Calculated properties

At the DD-PBE0 level, CuI2Br (P2_1/m) shows a calculated energy gap of 1.23 eV.
At the r²SCAN+rVV10 level, Cr5V (Cmmm) shows a density of electronic states g(E) within roughly 0.2 eV on either side of the Fermi level of 0.516 states/eV per atom.
At the HSE06 level, the (101) surface of Nb4GaGe (P4/mcc) (4.0 Å film) shows a work function φ of 4.29 eV.
At the TM level, the Ag2Zr (100) surface (I4/mmm) (3.5 Å film) (remark: doubtful: it includes the strain energy of another functional's geometry) shows a surface energy γ of 1.91 J m-2.
At the GFN1-xTB (tight binding) level, GaAl4NP4 (Imm2) shows a B_0 of 71 GPa.
According to SOGGA, Ag2Pt3 (P-3m1) has a density of electronic states g(E) within roughly 0.2 eV on either side of the Fermi level of 0.870 states/eV per atom.
According to PBEsol, Sb substituting for As in Nb3AsSe3 (P63/m) (1 in 4) has a substitution energy E_sub of 1.42 eV.
According to HLE17, the CuNi (001) surface (I4_1/amd) (15.7 Å film) has a density of electronic states g(E) within roughly 0.2 eV on either side of the Fermi level of 0.836 states/eV per atom, a spin polarization near E_F of -45.99 % and a largest on-site spin moment of 0.378 μB.
At the BEEF-vdW level, In2CrSe2S2 (Imma) (remark: doubtful: it includes the strain energy of another functional's geometry) shows an enthalpy of mixing ΔH_mix from the Imma end members CrIn2Se4 and CrIn2S4 of 0.740 meV/atom.
According to r2SCAN, the (100) surface of MgHg4Se5 (I-4m2) (6.5 Å film) has an electron affinity of 4.53 eV.
At the MACE-MPA-0 (machine-learned potential) level, BaCu2O3 (P2/m) shows a V/N of 15.5 Å3/atom.
At the MACE-MPA-0 (machine-learned potential) level, the Cd2MgS3 (001) surface (Immm) (11.3 Å film) shows a surface energy γ of 0.50 J m-2.